Simulation summary

We ran DSH on SrCaBiBr (R3m) and found that its computed min. direct gap is 1.288 eV.
We ran r2SCAN on ZrMo4VN6 (R3) and found that its mean density of states in a window of roughly ±0.4 eV centred on EF is 0.577 states/eV per atom.
When Al2AsBi (I-42d) is calculated with PBEsol, the mean atomic volume is 27 Å³ per atom.
We ran optB88-vdW on KC2S2 (I4/mmm) and found that its electron band mass is 1.46 m0.